First-principles data

bare Ru(0001) surface, etch step Cl2(g) → 2 Cl (each on 3 Ru) (Cl2 breaking its Cl-Cl bond), 1.01 nm² cell by rev-vdW-DF2//r2SCAN+rVV10 (remark: not checked against measurements) -> product energy with respect to the separated reactants -5.12 eV
a-SiO2 slab with 4.1 surface OH per nm², reaction [C4H9O3P]H* + Ru(EtCp)2 → [C4H9O3P]Ru(EtCp)* + EtCpH (Ru(EtCp)2 = bis(ethylcyclopentadienyl)ruthenium) at a full inhibitor layer of butylphosphonic acid (bound by BuPO3H2 + OH* → PC4H10O3* + H2O; 3.4 per nm²), 1.45 nm² cell by rev-vdW-DF2//r2SCAN+rVV10 (remark: not checked against measurements; one patch of a glass that a learned potential made; the slab has a lower form) -> ΔE_rxn (separated reactants → adsorbed products) 1.03 eV
reaction N2H4* + F* → NH2NH* + HF* on the Mo(111) surface by RPBE//rev-vdW-DF2 (remark: not checked against measurements) -> reaction energy with each species adsorbed separately 0.49 eV
reaction Rh(CH3)F5* + H* → RhF5* + CH4* on the Rh(111) surface by RPBE//rev-vdW-DF2 (remark: this method puts whole depositions too far uphill) -> reaction energy with each species adsorbed separately -0.32 eV